DFT results

rVV10+U run on TiVSn2O8 (Immm) finished: largest atomic spin magnetic moment = 0.997 Bohr magnetons
DFT-PBEsol run on orthorhombic Nb2WCN2 (Amm2), shear strain of +1.5% between the [010] and [001] directions (remark: without LO-TO splitting) finished: highest-frequency Γ mode without LO–TO splitting = 637 cm⁻¹
HSE12s run on Sr2Ga2Al (Immm) finished: lowest Γ-point phonon frequency excluding acoustic modes (imaginary reported as negative) = 74.22 cm⁻¹
DFT-r2SCAN run on ScNi4Pb (Cmmm) finished: average volume per atom = 14.8 Å³ per atom
DFT-PBEsol run on NiPt (P4/mmm), on the lattice of RuPt (remark: without LO-TO splitting) finished: highest-frequency Γ mode without LO–TO splitting = 179 cm⁻¹
DFT-PBEsol run on orthorhombic Si4CGe3 (Amm2), external pressure of 6 GPa finished: average volume per atom = 17.3 Å³ per atom
DFT-PBEsol run on ErOF (P4/nmm) finished: net magnetization = 1.00 μB per atom
DFT-r2SCAN run on rhombohedral Sn3GeSi6 (R3m), shear strain of +1.12% between the [0001] and [11-20] directions finished: avg. NN distance rNN = 2.451 Å, shortest Ge–X distance (X in the first shell) = 2.382 Å, longest Ge–neighbour distance in the first coordination sphere = 2.572 Å
AM05 run on monoclinic SnGe2S6 (C2/c) finished: E_form = -0.24 eV atom⁻¹
DFT-PBEsol run on monoclinic Cs4H4TeS3 (Cm) finished: arithmetic mean of the Voigt and Reuss shear moduli = 7.46 GPa, E_VRH = 19.18 GPa, isotropic Poisson ratio (VRH) = 0.285, vL (polycrystal) = 2.550 km/s, transverse acoustic velocity vT in polycrystalline form = 1.397 km/s
r²SCAN+D3(BJ)-ATM run on rhombohedral CdInPSe (R3m) finished: E_form = -0.53 eV atom⁻¹
DFT-PBEsol run on trigonal HfNbSi2C4 (P3m1), under biaxial strain of -2.25% in the (0001) plane (remark: without LO-TO splitting) finished: highest-frequency Γ mode without LO–TO splitting = 817 cm⁻¹